orthorhombic Sr₃Ge₂Si₂ in Immm; DFT (r2SCAN); reflectance (λ = 450 nm): 38 %; reflectance (λ = 550 nm): 28 %; reflectance (λ = 633 nm): 26 %; reflectance (λ = 650 nm): 26 %
tetragonal Zn₂AuRu in P4/mmm; DFT (r2SCAN); reflectance (λ = 450 nm): 53 %; reflectance (λ = 550 nm): 54 %; reflectance (λ = 633 nm): 59 %; reflectance (λ = 650 nm): 58 %
orthorhombic InMg in Pmma; DFT (r2SCAN); reflectance (λ = 450 nm): 87 %; reflectance (λ = 550 nm): 81 %; reflectance (λ = 633 nm): 77 %; reflectance (λ = 650 nm): 76 %
orthorhombic InSc₂B₂ in Cmmm; DFT (r2SCAN); reflectance (λ = 450 nm): 44 %; reflectance (λ = 550 nm): 41 %; reflectance (λ = 633 nm): 45 %; reflectance (λ = 650 nm): 46 %
orthorhombic Zn₃Y₃Ge₂ in Cmcm; DFT (r2SCAN); reflectance (λ = 450 nm): 40 %; reflectance (λ = 550 nm): 49 %; reflectance (λ = 633 nm): 48 %; reflectance (λ = 650 nm): 47 %
orthorhombic Sn₂Ru₂La₃ in Immm; DFT (r2SCAN); reflectance (λ = 450 nm): 48 %; reflectance (λ = 550 nm): 44 %; reflectance (λ = 633 nm): 45 %; reflectance (λ = 650 nm): 46 %
monoclinic In₂YCaTe₄ in P2/m; r2SCAN+rVV10; reflectance (λ = 450 nm): 34 %; reflectance (λ = 550 nm): 36 %; reflectance (λ = 633 nm): 33 %; reflectance (λ = 650 nm): 32 %
AuGa in Pnma; DFT (r2SCAN); reflectance (λ = 450 nm): 73 %; reflectance (λ = 550 nm): 74 %; reflectance (λ = 633 nm): 74 %; reflectance (λ = 650 nm): 74 %
LaPt2Al4Si in P4/nmm; DFT (r2SCAN); reflectance (λ = 450 nm): 45 %; reflectance (λ = 550 nm): 46 %; reflectance (λ = 633 nm): 45 %; reflectance (λ = 650 nm): 46 %
La3NiGa8Al2 in Pmmm; DFT (r2SCAN); reflectance (λ = 450 nm): 51 %; reflectance (λ = 550 nm): 54 %; reflectance (λ = 633 nm): 53 %; reflectance (λ = 650 nm): 54 %
Sc2Mg2Ti in I4/mmm; DFT (r2SCAN); reflectance (λ = 450 nm): 54 %; reflectance (λ = 550 nm): 64 %; reflectance (λ = 633 nm): 63 %; reflectance (λ = 650 nm): 63 %
rhombohedral Ga₇Ag₂La₃ in R3̄m; DFT (r2SCAN); reflectance (λ = 450 nm): 62 %; reflectance (λ = 550 nm): 63 %; reflectance (λ = 633 nm): 62 %; reflectance (λ = 650 nm): 63 %
orthorhombic PdLa₂Te in Cmcm; r2SCAN+rVV10; reflectance (λ = 450 nm): 31 %; reflectance (λ = 550 nm): 35 %; reflectance (λ = 633 nm): 34 %; reflectance (λ = 650 nm): 34 %
cubic MnNb₃ in Fm3̄m; DFT (r2SCAN); reflectance (λ = 450 nm): 57 %; reflectance (λ = 550 nm): 68 %; reflectance (λ = 633 nm): 69 %; reflectance (λ = 650 nm): 68 %
tetragonal InNi₉Ge₂ in P4/mmm; DFT (r2SCAN); reflectance (λ = 450 nm): 58 %; reflectance (λ = 550 nm): 68 %; reflectance (λ = 633 nm): 70 %; reflectance (λ = 650 nm): 70 %
monoclinic Zr₂Hf₃ScN₆ in C2/m; DFT (r2SCAN); reflectance (λ = 450 nm): 71 %; reflectance (λ = 550 nm): 88 %; reflectance (λ = 633 nm): 90 %; reflectance (λ = 650 nm): 91 %